* CsBrF6 (R-3m): DFT (PBEsol) static dielectric constant κ 7.4
* Ba4BiSb3O10 (P1): r2SCAN meta-GGA static dielectric constant κ 21.9
* MgLuAlO4 (Imma): DFT (PBEsol) static dielectric constant κ 12.6
* SrGa2O4 (P21), using the SrAl2O4 cell parameters: r2SCAN meta-GGA static dielectric constant κ 8.5 [experiment: unstrained SrGa2O4 (P21/c): static permittivity = 9.2 (ceramic, microwave frequency, sintered at 1275 C)]
* BaPbSSe (R3m): DFT (PBEsol) static dielectric constant κ 29.0
* SrCa5P3At3 (Cm), under 4.5 GPa pressure: DFT (PBEsol) static dielectric constant κ 11.6
* In2Te5 (I4/m): DFT-LDA (remark: doubtful) static dielectric constant κ 25.6
* CdSnGeZnO4 (Pm), strained +1.5% in shear between [010] and [001]: DFT (PBEsol) (remark: doubtful) static dielectric constant κ 22.5
* Sr2YSbO6 (C2/m): DFT (PBEsol) static dielectric constant κ 19.5 [experiment: Sr2YSbO6 (tetragonal): static permittivity = 10.9 (at 1 MHz)]
* theta-Al2O3 (C2/m), -1% uniaxial strain parallel to [010]: r2SCAN meta-GGA static dielectric constant κ 8.2 [experiment: unstrained Al2O3 (R-3c): static permittivity = 9 (ceramic, 95% density)]
* HfTiSi2S8 (I-4m2): DFT (PBEsol) (remark: doubtful) static dielectric constant κ 18.6
* LiHfIrGe (F-43m): DFT (PBEsol) static dielectric constant κ 26.6
* CsRbNa2Ti2O6 (Amm2), +2.4% uniaxial strain along [100]: r2SCAN meta-GGA static dielectric constant κ 11.3
* MgGeP2 (I-42d), +2.4% uniaxial strain along [001], other dimensions held: r2SCAN meta-GGA static dielectric constant κ 10.8
* KAgO2 (C2/c), (001)-plane biaxial strain: +1.5%, cell clamped out of plane: r2SCAN meta-GGA static dielectric constant κ 6.3
* LiHSe (Ama2): r²SCAN+D4 static dielectric constant κ 5.0
* 27R-SiC, -2% uniaxial strain parallel to [0001]: r2SCAN meta-GGA static dielectric constant κ 9.9 [experiment: unstrained SiC (6H, P63mc): static permittivity = 9.7 (298 K)]
* MgHgS2 (Pmn21): DFT-LDA static dielectric constant κ 20.1
* ScTaO4 (P21/c): DFT (PBEsol) static dielectric constant κ 61.5
* SnHfO3 (R3m), initial symmetry R3m: DFT (PBEsol) static dielectric constant κ 24.7
* Cs2TlInO4 (P2/m): r2SCAN meta-GGA static dielectric constant κ 15.0
* LuSe2 (C2/m): r2SCAN meta-GGA static dielectric constant κ 12.6
* ScHfNbO6 (P-31c): r2SCAN meta-GGA static dielectric constant κ 43.9
* Mg4SSe2Te (R3m): DFT (PBEsol) static dielectric constant κ 7.5
* RbLaF4 (P4/mmm): DFT (PBEsol) static dielectric constant κ 8.1
* anti-Ruddlesden–Popper Ca4Bi2O: PBEsol+D3(BJ) (remark: doubtful) static dielectric constant κ 26.2
* zinc-blende GaN (F-43m), strained +1.5% in shear between [110] and [001]: r2SCAN meta-GGA static dielectric constant κ 10.0 [experiment: unstrained GaN (zincblende, F-43m): static permittivity = 9.4 (300 K)]
* K3GeSe3 (C2/m), (010) plane strained biaxially by -1.2%: DFT (PBEsol) static dielectric constant κ 9.1
* Cs4Na2Li2Te3Se (Fmm2): r2SCAN meta-GGA static dielectric constant κ 10.2
* NaAgLiRhH6 (P3m1): DFT-LDA static dielectric constant κ 8.1
* LiTaIrIn (F-43m): DFT (PBEsol) static dielectric constant κ 33.4
* GaB4As4Sb (I-4): DFT (PBEsol) static dielectric constant κ 12.0